Q: What does r2SCAN ΔSCF give for an O atom (neighbours Zn at 1.94 Å (which has 4 O), Zn at 1.97 Å (4 O), In at 2.13 Å (6 O); 2.43 Å from the defect) at an O vacancy (charge +2; the missing O was bonded to 4 In; nearest metals In at 2.1 Å, In at 2.3 Å, In at 2.3 Å, In at 2.6 Å and Zn at 3.0 Å) in a-In-Zn-O (cation ratio In:Zn = 1:1) (remark: not checked against measurements; a learned potential made the glass; without the cell's charged background, about 0.2 eV higher per unit of positive charge)?
A: The O 1s BE shift vs. mean O BE of the defect-free film is -0.66 eV.

Q: What does transition-state theory on r2SCAN+rVV10 give for the reaction Mo(PhEt)2 → C16H19Mo* + H* (by C-H scission, on the surface's metal atoms; Mo(PhEt)2 = bis(ethylbenzene)molybdenum) at a full inhibitor layer of aniline (bound by aniline → C6H6N* + ½ H2; 4.5 per nm²), less one molecule per cell, on pristine (100) surface of TiN (1.78 nm² cell, gas at 10 Pa) (remark: not checked against measurements; other bonds change too; with estimated vibrations)?
A: The activation energy of the reaction from the adsorbed state, from the local Arrhenius slope at 250 °C is 1.57 eV, the log10 of the pre-exponential factor for the reaction from the adsorbed state in s⁻¹ at 250 °C is 12.8, the log10 k_fwd (k_fwd in s⁻¹, adsorbed reactant) at 250 °C is -2.3 and the log10 kr (reverse reaction, kr in s⁻¹) at 250 °C is 10.8.

Q: What does ωB97M-V//ωB97X-D3(BJ) give for the gas-phase electron-impact dissociative ionization e + LaCl3(AsH3) → LaCl3⁺ + AsH3 + 2e (remark: not checked against measurements)?
A: The reaction threshold energy from thermochemistry at 0 K is 10.68 eV.

Task: estimate the PBE0-D3(BJ) result for the gas-phase reaction CuCl(OH2) → CuCl + H2O (remark: this method missed its lab check).
Answer: BDE at 298 K 112.7 kJ/mol and entropy change of the reaction at 298 K and 1 bar 124 J/(mol K)

Task: estimate the r2SCAN ΔSCF on r2SCAN+rVV10 geometries result for a Si atom (bonded to 4 C) of intact adsorbed SiMe4 on Ir(111), with a quarter layer of O in fcc hollows (2×2) (coverage 0.98 per nm²) (remark: its lab check passed, but had no case like this).
Answer: Si 2p3/2 core-level binding energy (CLBE, Fermi-level reference, aligned to one measured peak) 99.61 eV

Q: What does PBEsol + Landauer transport give for the RhSi grain boundary (MnP structure type, asymmetric, 90°, planes (1 0 1)/(1 1 -2)) (remark: the same calculation in r2SCAN missed its lab check on pure metals' clean boundaries; sensitive to the cell, as the crystal has few channels; may not be converged)?
A: The AR is 6.75 fΩ m², the mean electron reflectance with the (1 0 1) grain as the incident side is 53.1 %, the mean electron reflectance with the (1 1 -2) grain as the incident side is 68.5 % and the ballistic Landauer conductance per unit area is 0.09018 ×10¹⁵ S/m².

Task: estimate the harmonic transition-state theory on optB88-vdW//rev-vdW-DF2 result for the reaction CH3NH2* → CH3* + NH2* on Hf/N-terminated HfN(100) (remark: the same calculation in rev-vdW-DF2 missed its lab check on barriers; the program warned about an electronic state).
Answer: log10 kf(200 °C) in s⁻¹ -0.5, log10 kf(300 °C) in s⁻¹ 1.9, log10 kf(400 °C) in s⁻¹ 3.6, log10 of the site-normalized backward rate constant in s⁻¹ at unit coverages, 300 °C -10.0 and common logarithm of the reaction probability per molecule striking the surface from the gas at 300 °C -3.9

Q: What does HSE06//r2SCAN+rVV10 give for a-TiO2(101) (a = anatase), initially bare, with 0.9 O per nm² each replaced by 2 F (1.16 nm² cell)?
A: The valence band maximum of the slab relative to vacuum is -8.87 eV and the slab EC relative to the vacuum level is -4.99 eV.

Task: estimate the r2SCAN result for an O atom (bonded to 1 Ga and 2 Zn; 2.84 Å from the defect) at interstitial H (charge -1; as H on metal; nearest metals Ga at 1.6 Å, Zn at 1.7 Å, Ga at 3.1 Å, Ga at 3.1 Å and Ga at 3.1 Å) in InGaZnO4 in a low-density amorphous state at 5.53 g/cm³ (remark: not checked against measurements; a learned potential made the glass; usually not the lowest form at this charge; without the cell's charged background, about 0.2 eV higher per unit of positive charge; with the core hole its sign may differ).
Answer: O 1s XPS binding energy shift (initial-state approximation) referenced to the mean of all O sites in the defect-free film -0.45 eV and initial-state O 1s core-level binding energy shift relative to the same atom in the defect-free structure -0.33 eV

Q: What does rev-vdW-DF2 give for the band of the skeletal bend at OH bonded to three In (mixed with the skeletal bend at In bonded to six O; one mode per cell) at the reacting site after the step O-H* + HfCl4 → O-HfCl3* + HCl on hydroxylated bixbyite In2O3(111), with 3.4 bridging OH per nm² (1.8 nm² cell) (remark: not checked against measurements; noisy force constants; the product may have lower forms; less sure, as it couples to atoms that were held)?
A: The integrated IR absorption intensity per cell, polarised along the surface normal is 4.3 km/mol.

Task: estimate the rev-vdW-DF2 with HSE06 band edges result for a F_Te center in rhombohedral antimony tritelluride (on the 3a site with 6 Sb neighbours at a mean 3.16 Å, with the pure elements as reservoirs) (remark: an unsure finite-size correction; not checked against measurements).
Answer: energy of defect formation with the Fermi level at the gap centre -1.82 eV and q minimizing the formation energy E_f(q) at EF = Eg/2 above the VBM 1 e

Q: What does scalar-relativistic r2SCAN give for a single gas-phase pair of neutral Al and As atoms (lowest electronic state found, classical scattering by the repulsive part of the potential, Al striking As at rest, by laboratory energy) (remark: not checked against measurements)?
A: The −(1/N)(dE/dx)_n at E = 136 eV is 167 eV Å², the −(1/N)(dE/dx)_n at E = 408 eV is 290 eV Å², the −(1/N)(dE/dx)_n at E = 1360 eV is 490 eV Å² and the −(1/N)(dE/dx)_n at E = 4080 eV is 676 eV Å².

Q: What does transition-state theory on ωB97M-V//r2SCAN+rVV10 give for the reaction O-H* + Ru(EtCp)2 → O-Ru(EtCp)* + EtCpH (Ru(EtCp)2 = bis(ethylcyclopentadienyl)ruthenium) at a full inhibitor layer of butanoic acid (bound by nPrCOOH + OH* → C4H7O2* + H2O; 0.7 per nm²) on methyl-terminated amorphous SiO2 with residual OH (2.8 Si-CH3 and 1.4 OH per nm²), a model of SiOCH (1.45 nm² cell, gas at 10 Pa) (remark: not checked against measurements; one patch of a glass that a learned potential made; the slab may have a lower form; with estimated vibrations)?
A: The activation energy of the reaction from the adsorbed state, from the local Arrhenius slope at 250 °C is 2.64 eV, the log10 k_fwd (k_fwd in s⁻¹, adsorbed reactant) at 250 °C is -12.2, the log10 kr (reverse reaction, kr in s⁻¹) at 250 °C is 7.1, the Arrhenius activation energy of the gaseous product's desorption step, 250 °C is 1.26 eV, the log10 of the desorption rate constant of the gaseous product in s⁻¹ at 250 °C is 7.1 and the decadic logarithm of the reaction probability per incident molecule at 250 °C is -24.3.

Task: estimate the optB88-vdW//rev-vdW-DF2 result for the reaction Ta(N(CH3)2)* + H* → Ta* + HN(CH3)2* on Si-terminated TaSi2(10-12) (remark: this method puts whole depositions too far uphill).
Answer: surface reaction energy ΔE, each adsorbate in its own cell 1.11 eV

Task: estimate the r2SCAN+rVV10 result for the reaction InCl3(g) → InCl2* + Cl* (dissociative adsorption; the two halves go to neighbouring atoms of two dimers in one row) at whichever two nearby dimer atoms give the lowest path (bare Si and bare Si) on clean Si(001)-(2×1) (2.36 nm² cell) (remark: not checked against measurements; a state with two lone dangling bonds may have a lower, spin-polarized form; other bonds change too; the path was followed in a higher electronic state).
Answer: energy change on going from the separated reactants to the product -3.80 eV

Task: estimate the PBEsol result for W at the fcc Cu Σ5 (210)[001] symmetric tilt GB (one solute atom per 0.86 nm²) (remark: the same calculation in r2SCAN missed its lab check).
Answer: lowest segregation energy, referenced to a substitutional site in bulk Cu (negative values favour segregation) -0.34 eV

Q: What does a collision-limit estimate on ωB97M(2)//PBE0-D3(BJ) give for the gas-phase reaction SnH3(OSiMe3) → SnH3 + OSiMe3 (remark: not checked against measurements)?
A: The log10 of the upper limit to the high-pressure-limit rate constant (s⁻¹) at 200 °C is -26.4, the log10 of the upper limit to the high-pressure-limit rate constant (s⁻¹) at 300 °C is -18.6 and the log10 of the upper limit to the high-pressure-limit rate constant (s⁻¹) at 400 °C is -13.2.

Q: What does r2SCAN-D4/SMD//B3LYP-D4 give for the splitting of the germanium–oxygen bond of Ge(OH)3-OSiH3, a cluster mimicking the oxide formed from SiGe, by a water molecule in aqueous solution (3 further explicit waters, in pure water, associative path) (remark: this method missed its lab check)?
A: The G(reactant complex) − G(separated reactants) at 25 °C is 8.4 kJ/mol, the G(TS1) − G(separated reactants) for Ge–O formation at 25 °C is 24.4 kJ/mol, the free energy of intermediate 1 (adduct) at 25 °C with respect to the separated reactants is 18.6 kJ/mol, the G_rel of intermediate 2 (adduct, 25 °C, reference: reactants at infinite separation) is 34.0 kJ/mol, the relative Gibbs energy of intermediate 3 (adduct, 25 °C, separated reactants = 0) is 35.4 kJ/mol and the free energy of the product complex with respect to the isolated reactants at 25 °C is 15.0 kJ/mol.

Task: estimate the LAK + Landauer transport result for B solute at the bcc Mo Σ3 (110) twist boundary (interstitial, 2.37 solute atoms per nm²) (remark: the same calculation in r2SCAN missed its lab check on pure metals' clean boundaries; may not be converged).
Answer: RA_doped − RA_clean 0.086 fΩ m², AR 0.877 fΩ m², average reflection probability R 49.4 % and ballistic Landauer conductance per unit area 0.5630 ×10¹⁵ S/m²

Q: What does r2SCAN + SOC give for L12 Ir3Ti (remark: not checked against measurements)?
A: The total EPC strength λ is 0.409, the transport electron-phonon coupling constant λtr is 0.414 and the ω_log is 17.6 meV.

Task: estimate the B2GP-PLYP-D3(BJ)//ωB97X-D3(BJ) result for gaseous ZnCl2(C2H4) (name: dichloro(ethylene)zinc) (remark: not checked against measurements).
Answer: first vertical ionization energy 10.70 eV, EA_vert 0.12 eV, adiabatic electron affinity 1.25 eV and vertical detachment energy (VDE) of the anion 2.37 eV

Q: What does r2SCAN+rVV10//rev-vdW-DF2 give for the formation of Al(CH3CH(CH2)CH3)I* and I* from Al(CH3CH(CH2)CH3)I2* on the Al3Ta(110) surface terminated by aluminum (remark: this method puts whole depositions too far uphill)?
A: The surface reaction energy ΔE, each adsorbate in its own cell is 0.28 eV.

Task: estimate the r2SCAN result for off-center N_Si in titanium monosilicide [Pnma, no. 62].
Answer: ΔV_rel, 192-site supercell -3.6 Å3, minimum interatomic distance between the defect atom and Ti 1.90 Å, displacement of the N defect atom from its site center 0.80 Å and Q_Bader(N), defect atom -1.64 e

Q: What does r2SCAN give for molybdenum substituted for silicon at the (110) twin boundary in MnP-structured NiSi (one solute atom per 0.68 nm²) (remark: not checked against measurements; the fracture surfaces are metastable)?
A: The Δ(2γ_int) per solute atom in the Rice-Wang model, solute in the as-cleaved position (negative = embrittling) is 0.31 eV, the Δ(2γ_int), solute left at its as-cleaved site is 0.07 J/m2 and the as-cleaved fracture-surface segregation energy relative to substitutional solute in bulk NiSi (negative = attractive) is -0.99 eV.

Q: What does PBE0-D3(BJ)//ωB97X-D3(BJ) give for In(PH3)⁺ formation from gas-phase InCl(PH3) (e⁻ + InCl(PH3) → In(PH3)⁺ + Cl + 2e⁻) (remark: not checked against measurements)?
A: The reaction threshold energy from thermochemistry at 0 K is 9.64 eV.

Task: estimate the RPBE//rev-vdW-DF2 result for atomic O adsorbed on Ru(0001) precovered with 1.3 PhEt per nm² (1.59 nm² cell, PhEt: ethylbenzene) (remark: the same calculation in rev-vdW-DF2 missed its lab check on clean surfaces).
Answer: formation energy with H2O(g) and H2(g) as reference states -0.21 eV

Q: What does TASK on r2SCAN geometries give for B-doped 4H-SiC (P6₃mc, 1.0×10²¹ cm⁻³, 2.08% of Si sites substituted) (periodic array of neutral dopants, site beside 4 C (hexagonal), at the undoped r2SCAN lattice, site symmetry 3m, no spin-orbit coupling) (remark: the same calculation in HSE06 missed its lab check; another form is close in energy, and other methods may prefer it)?
A: The theoretical bandgap shift upon doping, measured between the host-like band edges is -0.032 eV.

Task: estimate the r2SCAN result for the Σ21 (111) twist grain boundary in rock-salt MgO (remark: not checked against measurements).
Answer: GBE (grain boundary energy) 1.453 J/m2 and volume expansion per unit grain boundary area 0.20 Å

Task: estimate the rev-vdW-DF2 result for the elementary step Al(N(CH3)2)2* + CuI* → Al(N(CH3)2)2I* + Cu* on the Al termination of θ-CuAl2(001) (remark: this method missed its lab check).
Answer: E_act vs. separately adsorbed reactants 0.51 eV

Q: What does rev-vdW-DF2 give for HCO* decomposition to CO* + H* on the Si termination of C49-TiSi2(021) in the a < c < b cell setting?
A: The C-H bond length in the transition state (breaking bond) is 1.61 Å, the magnitude of the imaginary vibrational wavenumber at the saddle point, slab kept rigid is 918 cm-1, the net adsorbate charge at the transition state from Bader analysis is -2.06 e and the ZPE correction to the forward barrier is -0.17 eV.

Q: What does RPBE//rev-vdW-DF2 give for CHF3* → CF3* + H* on Rh(111)?
A: The transition-state energy referenced to the vapour-phase reactant is 1.35 eV.

Task: estimate the scalar-relativistic MP2 result for a single gas-phase pair of neutral Lu and Ir atoms (lowest electronic state found, relative to the separate atoms) (remark: not checked against measurements; lacks spin-orbit coupling, which matters here).
Answer: two-body interaction energy at 1.1 Å separation 156.3 eV